Au2CuNiSn2 (Immm) by vdW-DF → cell volume per atom 19.4 Å³ per atom
Pb3Si2Sn3 (P3m1), (0001)-plane biaxial strain: -0.5% by r²SCAN → cell volume per atom 33.1 Å³ per atom